Computed values

At the PBEsol level, the Y-Sc-Ir compound YSc$_4$Ir$_5$ (P4/mmm, tetragonal) shows a lowest optical phonon at the zone centre (negative if imaginary) of 47.05 cm⁻¹.

According to HSE06, Ba$_2$Ca$_2$Ag$_4$TeS$_3$F$_4$ (I4mm, tetragonal) has a computed band gap of 2.1 eV.